Calculated properties

According to r²SCAN molecular dynamics, one impact of a neutral 50 eV Ar atom on clean (111)-oriented copper surface (55° off normal, 0 K slab, initial line of flight 1.26 and 0.38 Å from two Cu atoms of the top layer, depth z positive into the slab from the outermost host atom) (remark: one trajectory, not a mean) has a nearest-neighbor distance of the projectile at t = 0.8 fs of 3.99 Å, a nearest-neighbor distance of the projectile at t = 5 fs of 3.55 Å, a nearest-neighbor distance of the projectile at t = 9.2 fs of 3.18 Å, a nearest-neighbor distance of the projectile at t = 13.4 fs of 2.90 Å, a nearest-neighbor distance of the projectile at t = 17.6 fs of 2.63 Å and a nearest-neighbor distance of the projectile at t = 21.8 fs of 2.09 Å. According to HISS, the O_N substitutional at an N dangling-bond site with two Ga and one Al neighbour, near a Si3N4/polar-face Al0.25Ga0.75N interface (interface 2 (Si3N4 on N-polar Al0.25Ga0.75N(000-1)), 1.0 Å into the Al0.25Ga0.75N) (remark: one site in one model; the defect moves or rebonds away from this site; not checked against measurements) has a passivation energy with atoms taken from or released to O2 and N2 molecules, EF at mid-gap of Al0.25Ga0.75N (negative exothermic) of -3.85 eV. According to r²SCAN+rVV10, the reaction Al* + B(CH3)3(g) → [1 B in Al's place]* + Al(CH3)3(g) at a top Al atom (originally bonded to 3 O) on bare (0001) surface of α-Al2O3 (cell area 1.37 nm²) (remark: not checked against measurements) has a calculated reaction energy of the conversion reaction of 0.93 eV. At the r²SCAN level, interstitial Ru in amorphous Sc2O3 (defect charge -1, energetically preferred site of each cell, arithmetic mean over cells) (remark: a learned potential made the glass) shows a net atomic charge of Ru from Bader analysis of -0.23 e and a N↑ − N↓ of 1 μ_B. According to DD-PBE0 on HSE06 geometries, a Na–vacancy defect pair (NaMg–VMg) in MgO (Fm-3m) (charge +1, spin 2, about C2v symmetry, nucleus: Mg with 6 O at 2.00 to 2.23 Å, 4.7 Å from the atom with the most spin, mean of 2 alike) has an e²qQ/h for ²⁵Mg of 6.08 MHz and a Voronoi spin population of the atom of 0.008 electrons. At the r²SCAN level, the O interstitial at the SiO2/Si0.5Ge0.5(001) interface (Si0.5Ge0.5 strained to Si) (amorphous SiO2 layer, 2.4 Å away from interface 1, bonded to 2 silicon atom(s) when the charge is 0 and 2 when it is -2) (remark: one site in one model; shallow levels aren't counted; includes a wider rearrangement of the stack; its depth differs with its charge) shows a stable charge state for EF from EV to EC in Si0.5Ge0.5 of -2 e. At the r²SCAN level, an O atom (bonded to 3 In and 1 Ga at 1.92 to 2.20 Å) in amorphous In-Ga-Zn oxide (In:Ga:Zn = 1:1:2) (defect-free, quenched sample 7) (remark: such values missed their lab check; a learned potential made the glass) shows a ¹⁷O quadrupolar coupling constant C_Q of -2.52 MHz and an electric field gradient asymmetry parameter of 0.77. At the rev-vdW-DF2 level, the band of the bend of SiH bonded to two Cl and Si (the lower in wavenumber of 2 such; one mode per cell) at the reacting site after the step SiHCl3(g) → SiHCl2* + Cl* (at the two atoms of one dimer (bare Si and bare Si)) on otherwise Cl-covered Si(001)-2×1 (2.4 nm² cell) (remark: not checked against measurements; the product may have lower forms) shows an absolute IR intensity A per cell (E-field perpendicular to the surface) of 47 km/mol. At the HSE06 on r²SCAN geometries level, an H atom (neighbours Ga at 1.55 Å (which has 5 O); nearest O at 2.29 and 2.46 Å) at interstitial H (charge -1; as H on metal; nearest metals Ga at 1.6 Å, Ga at 2.8 Å, Ga at 2.9 Å, Ga at 3.0 Å and Ga at 3.2 Å) in Ga2O3 in the amorphous phase (remark: such values missed their lab check, which had only other elements; a learned potential made the glass; usually not the lowest form at this charge) shows a quadrupolar coupling C_Q(²H) of 0.075 MHz and an electric field gradient asymmetry parameter of 0.08. According to r²SCAN with HSE06 band edges, a Pt interstitial defect (Pt_i) in hexagonal La2O3 (P-3m1) (dopant-favourable growth limit, μ_Pt − μ_Pt(elemental) = 0 eV) (remark: a lower state may be missing; not checked against measurements) has a formation energy at the VBM for charge state -1 of 8.31 eV and a midgap formation energy of 3.89 eV. At the B3LYP-D4/C-PCM with no outer waters level, the [La(C2H4NO2)2(H2O)5]⁺ cation in water (capped square antiprismatic, singlet, ligand bound by 2 amine N and 2 carboxyl O; ligand, in any protonation state: glycinate) shows a shortest lanthanum–carboxyl oxygen bond length of 2.528 Å, a max r(La–O) for bound carboxyl O of 2.534 Å, a shortest La–N(amine) bond length of 2.712 Å, a longest La–N(amine) bond length of 2.722 Å, a shortest La–O(aqua) bond length of 2.681 Å and a length of the longest lanthanum–water bond of 2.711 Å. At the r²SCAN level, wurtzite GaN with Be on 25% of the cation sites and Ge on 25% of the cation sites (stress-free, one quasi-random Ga24Be12Ge12N48 cell) (remark: not checked against measurements) shows a longitudinal wave velocity along the c axis at constant electric displacement of 8.57 km s⁻¹. At the r²SCAN+rVV10 level, a shorted FeCAP made of (001)-oriented Pca21 Hf0.5Zr0.5O2 and Mo(110) electrodes (8 cation planes thick, ordered alloy, bcc Mo strained to fit the film, abrupt single-domain model, polarization counted from cubic fluorite, with Mg in place of all the outermost cations and 1 O removed for each outermost cation at its top interface, polarized away from the top interface, planes counted from the interface that the polarization points away from) (remark: not checked against measurements; the film became distorted at an interface) shows a mean Bader charge per cation in cation plane 1 of 1.69 e, a mean Bader charge per cation in cation plane 2 of 2.65 e, a mean Bader charge per cation in cation plane 3 of 2.67 e, a mean Bader charge per cation in cation plane 4 of 2.68 e, a mean Bader charge per cation in cation plane 5 of 2.68 e and a mean Bader charge per cation in cation plane 6 of 2.68 e. According to HSE06, Sr on Hf's site next to W on Hf's site in HfZrO4 (Pc) (polar orthorhombic phase, Hf and Zr in alternate (001) planes, charge +1, spin 1/2, about C1 symmetry, nucleus: Sr with 8 O at 2.31 to 3.04 Å, part of the defect, 2.32 Å from the atom with the most spin) (remark: this charge is never the stable one; the isotropic part lacks core polarization) has a ⁸⁷Sr A-tensor principal component with the smallest absolute value of -12.4 MHz, a ⁸⁷Sr principal hyperfine coupling constant of intermediate magnitude of -12.5 MHz and a principal HFCC A(⁸⁷Sr), greatest in magnitude of -33.1 MHz. According to TASK on r²SCAN geometries, GaSb (F-43m) with Si on 1.56% of the Ga sites (2.7×10²⁰ cm⁻³) (periodic array of neutral dopants, at the undoped r2SCAN+rVV10 lattice, no spin-orbit coupling) (remark: the same calculation in HSE06 missed its lab check; the sampled k-points may miss some valleys) has an absorption-edge blueshift for the pristine host with as many added electrons and a uniform compensating background of 0.459 eV, a conductivity effective mass of the undoped host with an equal electron concentration in jellium of 0.159 m0 and an unscreened plasma energy Ep of the undoped host with an equal conduction-electron density on a uniform positive background of 1.54 eV. According to r²SCAN+rVV10 + spin-orbit coupling, a single-atom Cl adsorbate on the Se face of unsupported Janus 2H MoSSe monolayer (remark: such values missed their lab check) has a donor level (+/0) above Ev of -0.20 eV, a donor level (+/0) below Ec of 1.79 eV, a defect level ε(+1/0) with respect to the vacuum level of -6.01 eV, an acceptor level (0/-) above Ev of 0.63 eV, an acceptor level (0/-) below Ec of 0.97 eV and a defect level ε(0/-1) with respect to the vacuum level of -5.19 eV. According to r²SCAN-D4/SMD//B3LYP-D4, tin–oxygen bond rupture by H2O2 in water, with the oxygen–oxygen bond preserved, for the SnF3–OSi(OH)3 cluster representing tin silicate (3 additional explicit waters, etchant concentration 1 mol/L, via initial coordination of the entering group to the metal) (remark: this method missed its lab check; includes the metal's uptake of water; the metal may hold too few waters; forms with a further bridge, which can be much lower, were left out) has a Gibbs free energy of the product complex relative to the separated reactants at 25 °C of -109.5 kJ mol⁻¹. According to HSE06-D3(BJ)//r²SCAN+rVV10, the reaction O-Sb(NMe2)2* + H2O → O-Sb(NMe2)(OH)* + HNMe2 (co-reactant's ligand exchange; following O-H* + Sb(NMe2)3 → O-Sb(NMe2)2* + HNMe2; the grafted Sb is bonded to one O of the surface) on α-cristobalite SiO2(101) with 4.9 single silanols per nm² (1.63 nm² cell) (remark: r2SCAN+rVV10 missed its lab check on barriers; a higher saddle may lie on the way; other bonds change too; the saddle covers only a later part of the step; the saddle covers only part of the step) has a reverse activation energy from the adsorbed products of 0.37 eV. According to r²SCAN, Lu on Hf's site next to Sc on Hf's site in monoclinic HfO2 (P21/c) (in its lowest form at each charge) (remark: the pair may not be bound; not checked against measurements) has a lowest principal value of the elastic dipole tensor for q = -2, EF = E_VBM (positive = expansive) of 4.8 eV, a P2 (principal elastic dipole components ordered P1 ≤ P2 ≤ P3, positive = expansive), q = -2, EF = E_VBM of 5.7 eV and a maximum principal elastic dipole, charge -2, EF − E_VBM = 0 (positive for expansion) of 14.3 eV. At the LAK on r²SCAN geometries level, an O atom (bonded to 3 In and 1 Ga; 2.91 Å from the defect) at an O vacancy (charge +2; the missing O was bonded to 3 In and 1 Ga; nearest metals In at 2.3 Å, In at 2.4 Å, Ga at 2.4 Å, In at 2.5 Å and Ga at 3.7 Å) in amorphous In-Ga-Zn oxide (In:Ga:Zn = 3:2:1) (remark: such values missed their lab check; a learned potential made the glass; the sign means little, as η is near 1) shows a ¹⁷O quadrupolar coupling constant C_Q of 1.21 MHz. According to r²SCAN+rVV10, the reaction Hf-O + HCl → Hf-Cl + H-O of one molecule with one Hf-O bond in amorphous HfAl2O5 (at one 2.3 Å bond picked for a low transition state, with the attacked Hf bonded to 7 O, and the leaving O to 2 Al and 1 Hf at angles of 99° and 128° to the bond) (remark: this method missed its lab check on reaction energies; a learned potential made the glass; other bonds change too; the search is unsure in glasses with a metal; the molecule falls apart with no barrier; the attacked bond doesn't fully break; includes a lasting rearrangement of the glass) has a reaction Gibbs energy at 25 °C and 1 bar partial pressure of each gas of 0.18 eV, a reaction Gibbs energy at 400 °C and 1 bar partial pressure of each gas of 0.78 eV and a reaction Gibbs energy at 900 °C and 1 bar partial pressure of each gas of 1.55 eV. At the r²SCAN ΔSCF on r²SCAN+rVV10 geometries level, a surface In atom (bonded to 3 As, and to Cl of the adsorbate; 0.3 Å below the adsorbate-free surface's top heavy atom) beside reacted Cl2 (split into Cl (on In) and Cl (on As)) on bare (110) face of In0.5Ga0.5As (adsorbed at a surface density of 0.69 × 10¹⁴ per cm²) (remark: its lab check passed, but had no case like this; the alloy is an ordered stand-in; its calibration, in a metal, may not carry over; other products may be lower) shows an EB(In 3d5/2) (adsorbate-free surface E_vac = 0, calibrated to one experimental line) of 449.14 eV. According to r²SCAN, a Mo atom occupying an Al lattice site (MoAl) in wurtzite AlN (P63mc) (overall spin moment 4 μB when the defect charge is -1, 5 μB when it is -2) (remark: such energies were too low in their lab check) has a vertical photoionization energy for electron emission from charge state -2 of 1.34 eV and an Eem for hole capture at q = -2 (vertical, if radiative) of 3.56 eV. According to ωB97X-D3(BJ), the first-order saddle point on the gas-phase protolysis pathway from AlH2(C2H5) + H2 to AlH3 + C2H6 (reaction path with 2S+1 = 1) has an imag. freq. (abs. value) of 1405 cm^-1, a d(Al–H) of the additional bond between the reactants of 1.65 Å, a Mayer bond order of the additional Al–H bond between the two reactants of 0.32 and a Hirshfeld fragment charge (first reactant) of 0.02 e.